Task: estimate the DFT (PBE) result for Yb2SO [P4/mmm, no. 123] (remark: doubtful).
Answer: unit-cell parameter a 3.705 Å, ⟨dNN⟩ 2.620 Å and shortest O–neighbor distance in the first coordination shell 2.620 Å

Task: estimate the DFT (PBE) result for strontium hafnium ruthenium oxide (Sr2HfRuO6) [P4/mmm, no. 123] (+1.5% (110) biaxial strain).
Answer: unit-cell parameter a 5.746 Å, c-axis length 4.118 Å, theoretical density 6.728 g/cm3, ⟨dNN⟩ 2.188 Å, shortest Ru–neighbor distance in the first coordination shell 1.978 Å and maximum distance from Ru to its first-shell neighbors 2.059 Å